Computed values

orthorhombic SiO2 (silica) in No. 23 by r2SCAN+rVV10 → ρ 1.79 g/cm³, energy above the lowest-energy combination of other phases 43 meV per atom, cohesive energy 6.52 eV/atom; vs observed: SiO2 (amorphous, fused quartz glass): density = 2.2 g/cm³ (293 K); SiO2 (α-tridymite): cohesive energy = 6.3675 eV per atom (0 K)
tetragonal Sc2N in No. 87 by r²SCAN → ρ 3.33 g/cm³, energy above the lowest-energy combination of other phases 231 meV per atom, cohesive energy 5.52 eV/atom, DOS at the Fermi level 0.26 per eV per atom
rhombohedral Sn2Hf4N3 in No. 166 by r²SCAN → ρ 11.83 g/cm³, cohesive energy 6.42 eV/atom, DOS at the Fermi level 0.359 per eV per atom
cubic Co5CuSe8 in No. 216 by r²SCAN → ρ 6.65 g/cm³, energy above the lowest-energy combination of other phases -1 meV per atom, cohesive energy 3.76 eV/atom, DOS at the Fermi level 0.26 per eV per atom
Al4CO4 in Cmc21 by r²SCAN → ρ 2.74 g/cm³, energy above the lowest-energy combination of other phases -2 meV per atom, cohesive energy 6.21 eV/atom
orthorhombic Sc4TeS2 in No. 63 by r²SCAN → ρ 4.32 g/cm³, energy above the lowest-energy combination of other phases 26 meV per atom, cohesive energy 5.06 eV/atom, DOS at the Fermi level 0.60 per eV per atom
Li8Ag31AuF40 in P1 by r²SCAN → ρ 7.05 g/cm³, energy above the lowest-energy combination of other phases 24 meV per atom, cohesive energy 3.28 eV/atom
orthorhombic Mo3Ta2Mg2N8 in No. 63 by r²SCAN → ρ 8.70 g/cm³, energy above the lowest-energy combination of other phases -15 meV per atom, cohesive energy 6.06 eV/atom
monoclinic OsNiSb4 in No. 14 by r²SCAN → ρ 9.37 g/cm³, cohesive energy 3.91 eV/atom, DOS at the Fermi level 0.101 per eV per atom
tetragonal WNb2B2 in No. 127 by r²SCAN → ρ 10.60 g/cm³, energy above the lowest-energy combination of other phases -6 meV per atom, cohesive energy 7.33 eV/atom, DOS at the Fermi level 0.25 per eV per atom
rhombohedral Ta2InBa4TlO12 in No. 148 by r²SCAN → ρ 8.06 g/cm³, energy above the lowest-energy combination of other phases 2 meV per atom, cohesive energy 5.93 eV/atom
tetragonal ZnTe (zinc telluride) in No. 136 by r2SCAN+rVV10 → ρ 5.40 g/cm³, energy above the lowest-energy combination of other phases 66 meV per atom, cohesive energy 2.54 eV/atom; vs observed: ZnTe (ZnS type, F-43m): cohesive energy = 109 kcal/mol, or 2.36 eV per atom (atomization enthalpy at 298 K, thermochemical cycle); ZnTe (zincblende, F-43m): density = 5.6 g/cm³ (300 K)
hexagonal ZnMo2N in No. 194 by GGA-PBEsol → ρ 9.04 g/cm³, energy above the lowest-energy combination of other phases 146 meV per atom, DOS at the Fermi level 0.61 per eV per atom
trigonal Sn2Ta13C12 in No. 164 by r²SCAN → ρ 13.25 g/cm³, cohesive energy 8.07 eV/atom, DOS at the Fermi level 0.282 per eV per atom
rhombohedral ScGeTe3 in No. 148 by r2SCAN+rVV10 → ρ 5.36 g/cm³, energy above the lowest-energy combination of other phases -24 meV per atom, cohesive energy 3.93 eV/atom
tetragonal Y4SiTe4 in No. 87 by r²SCAN → ρ 5.18 g/cm³, energy above the lowest-energy combination of other phases 156 meV per atom, cohesive energy 4.73 eV/atom, DOS at the Fermi level 0.31 per eV per atom
cubic CdTi3 in No. 223 by r²SCAN → ρ 6.02 g/cm³, cohesive energy 3.78 eV/atom, DOS at the Fermi level 0.904 per eV per atom
TaMo5HTe8 in P-1 by r²SCAN → ρ 7.49 g/cm³, energy above the lowest-energy combination of other phases 32 meV per atom, cohesive energy 4.08 eV/atom, DOS at the Fermi level 0.50 per eV per atom
tetragonal GaTl3Te4 in No. 121 by r2SCAN+rVV10 → ρ 7.71 g/cm³, energy above the lowest-energy combination of other phases 13 meV per atom, cohesive energy 2.84 eV/atom
monoclinic Hf4N5 in No. 12 by r²SCAN → ρ 11.42 g/cm³, energy above the lowest-energy combination of other phases 54 meV per atom, cohesive energy 7.32 eV/atom, DOS at the Fermi level 0.14 per eV per atom
zeta-niobium pentoxide by rev-vdW-DF2 → ρ 5.20 g/cm³, energy above the lowest-energy combination of other phases -80 meV per atom; vs observed: density = 5.29 g/cm³ (B, X-ray)
trigonal Co5Zr3Si in No. 164 by r²SCAN → ρ 7.94 g/cm³, energy above the lowest-energy combination of other phases 56 meV per atom, cohesive energy 5.42 eV/atom, DOS at the Fermi level 0.56 per eV per atom
rhombohedral ThAlY3Ge3O14 in No. 166 by r²SCAN → ρ 6.44 g/cm³, energy above the lowest-energy combination of other phases 81 meV per atom, cohesive energy 6.35 eV/atom
L12-ordered Pd3Co by r²SCAN → ρ 11.03 g/cm³, cohesive energy 4.25 eV/atom
L12 titanium trialuminide by r²SCAN → ρ 3.45 g/cm³, energy above the lowest-energy combination of other phases 33 meV per atom, cohesive energy 4.27 eV/atom, DOS at the Fermi level 0.55 per eV per atom; vs observed: TiAl3 (I4/mmm): density = 3.4 g/cm³
monoclinic PtPd3B2 in No. 6 by r²SCAN → ρ 11.57 g/cm³, energy above the lowest-energy combination of other phases -5 meV per atom, cohesive energy 5.36 eV/atom, DOS at the Fermi level 0.27 per eV per atom
orthorhombic Y3SrSi4 in No. 44 by r2SCAN+rVV10 → ρ 4.24 g/cm³, energy above the lowest-energy combination of other phases 68 meV per atom, cohesive energy 5.05 eV/atom, DOS at the Fermi level 0.43 per eV per atom
hexagonal BaO (barium oxide) in No. 194 by r²SCAN → ρ 5.12 g/cm³, energy above the lowest-energy combination of other phases 42 meV per atom, cohesive energy 5.16 eV/atom; vs observed: BaO (Fm-3m): cohesive energy = 235 kcal/mol (six-coordinate structure); BaO (halite, Fm-3m): density = 6.09 g/cm³ (calculated from molar volume)
cubic Ni4MnZr in No. 216 by r²SCAN → ρ 8.24 g/cm³, energy above the lowest-energy combination of other phases -6 meV per atom, cohesive energy 4.97 eV/atom, DOS at the Fermi level 0.62 per eV per atom
rhombohedral Hf2YCaN4 in No. 166 by r²SCAN → ρ 8.70 g/cm³, cohesive energy 6.67 eV/atom, DOS at the Fermi level 0.147 per eV per atom
hexagonal Au2Ta3N2 in No. 194 by r²SCAN → ρ 16.72 g/cm³, energy above the lowest-energy combination of other phases 71 meV per atom, cohesive energy 6.52 eV/atom, DOS at the Fermi level 0.16 per eV per atom
monoclinic Al4Lu8C9 in No. 10 by r²SCAN → ρ 8.81 g/cm³, energy above the lowest-energy combination of other phases 43 meV per atom, cohesive energy 6.08 eV/atom, DOS at the Fermi level 0.31 per eV per atom